DFT results

Crystal & Symmetry & Case & Functional & Result \\
\hline
Cu$_4$PtCo(11-20) surface & P-3m1 & 7.8 Å thick & BEEF-vdW & WF 4.74 eV \\
Mg2ScSn3 & - & (100) film, about 9 Å thick ({110} on the underlying tetragonal axes), with In for the outermost Mg & DFT-LDA & N(E) within ~0.2 eV of E$_F$ 0.535 states/eV per atom \\